First-principles data

At the r2SCAN+rVV10 level, ordered Cd0.2Zn0.8S [I-4] shows a net spin moment of 0.00 μ_B/atom.

At the r2SCAN+U level, MgV2O5 [Cmcm] shows an enthalpy of formation of -2.63 eV per atom.

According to DFT-r2SCAN, Co2AlP [P4/mmm] has a bulk elastic modulus of 152 GPa.

According to DFT-HSE06, ordered In0.5Al0.5Te [P6_3mc] has a volume per atom of 36.4 Å^3/atom.

According to r2SCAN+rVV10, Hf3Cu3Sn3Sb [R3c] has a volume per atom of 19.0 Å^3/atom.

At the r2SCAN+rVV10 level, CsLaSi2Te2O12 [P-3] shows a net spin moment of 0.00 μ_B/atom.

According to r2SCAN+U+rVV10, LiCuO2 [C2/m] has a theoretical density of 4.57 g cm⁻³.

According to DFT-r2SCAN, Mn3V3O8 [P2/c] has a shear modulus G of 54 GPa and an E-modulus of 146 GPa.